Computed values

compound, space group, system, method, remark, isotropic component of the phosphorus-31 hyperfine tensor [MHz], ³¹P anisotropic hyperfine coupling constant b (A∥ = a + 2b) [MHz]
cubic InP, "F-43m, #216", "In_P, charge -1, spin 1/2, about Cs symmetry, nucleus: P with 4 In at 2.56 to 2.57 Å, 4.26 Å from the atom with the most spin, mean of 2 alike", PBEsol on HSE06 geometries, the isotropic part lacks core polarization; in a test radical the isotropic part was over 25% off the all-electron value, 75.5, 19.9
zincblende GaP, "F-43m, #216", "Cr_Ga, charge -2, spin 5/2, about Td symmetry, nucleus: P with 4 Ga at 2.35 to 2.37 Å, 5.97 Å from the atom with the most spin, mean of 12 alike", DD-PBE0 on HSE06 geometries, the isotropic part lacks core polarization, 12.3, 0.76